{"compound": "AgBS2", "space_group": "C2/c", "method": "DFT (PBEsol)", "bulk modulus [GPa]": 33}
{"compound": "SiAs2", "system": "neutral vacancy on the arsenic sublattice (site 3 of 4) in a sheet, supercell of 48 atoms", "method": "r²SCAN+rVV10", "net spin moment of the cell [μB]": 1, "largest spin moment on one atom [μB]": 0.198}
{"compound": "hexagonal Al2Sc", "space_group": "P6_3/mmc", "system": "(10-10) facet, film 13.8 angstroms in thickness", "method": "MVS", "work function [eV]": 3.76}
{"compound": "rhombohedral FeLiC2O6", "space_group": "R-3", "system": "nitrogen on the oxygen site, on 1 of 24 sublattice sites", "method": "SOGGA", "remark": "not the ground state", "net spin moment of the cell [μB]": 19, "largest spin moment on one atom [μB]": 4.029}
{"compound": "hexagonal InCoSc3", "space_group": "P6_3/mmc", "system": "(10-10) facet, film 17.7 angstroms in thickness", "method": "DFT (r2SCAN)", "surface energy [J/m2]": 0.99}
{"compound": "tetragonal AlGa6La", "space_group": "P4/mmm", "system": "neutral interstitial hydrogen atom, 32-atom supercell, elemental reference states", "method": "hybrid DFT (HSE06)", "remark": "doubtful: it includes the strain energy of another functional's geometry", "formation energy [eV]": 0.95}
{"compound": "MgInBi", "space_group": "Pnma", "method": "v2-sregTM", "remark": "doubtful", "density of states within about 0.4 eV of the Fermi level [states/eV per atom]": 0.220}
{"compound": "tetragonal Y2SbTe", "space_group": "P4/mmm", "method": "DFT (LDA)", "remark": "doubtful", "density of states within about 0.4 eV of the Fermi level [states/eV per atom]": 0.343}
{"compound": "Cs2PdTeO6", "space_group": "P-3m1", "system": "(11-20) surface, 9.6 Å film", "method": "DFT (PBEsol)", "surface energy [J/m2]": 0.25}
{"compound": "LaAuZn2Ge", "space_group": "I4mm", "method": "hybrid DFT (HSE06)", "calculated band gap [eV]": 0.00}
{"compound": "tetragonal Ni3Pt5Fe2", "space_group": "P4/mmm", "system": "(101) facet, film 10.6 angstroms in thickness", "method": "hybrid DFT (HSE06)", "net magnetic moment [μB/atom]": 1.25}
{"compound": "Al2BAs3", "space_group": "Imm2", "method": "LAK", "calculated smallest direct gap [eV]": 1.702}
{"compound": "PtTeSe4", "system": "neutral Se vacancy (next to 2 Pt and 1 Te) in a sheet, 36-atom cell", "method": "hybrid DFT (HSE06)", "electron affinity [eV]": 4.84}
{"compound": "tetragonal PdTa", "space_group": "P4/nmm", "system": "lead on the tantalum site, on 1 of 16 sublattice sites", "method": "hybrid DFT (HSE06)", "substitution energy [eV]": 1.24}
{"compound": "RbCrVCl6", "system": "(11-20) film, about 9 Å thick, with I for the outermost Cl", "method": "SOGGA", "largest spin moment on one atom [μB]": 3.592}
{"compound": "tetragonal Co2YSi2", "space_group": "I4/mmm", "system": "(100) facet, film 9.6 angstroms in thickness", "method": "DFT (r2SCAN)", "density of states within about 0.2 eV of the Fermi level [states/eV per atom]": 0.682}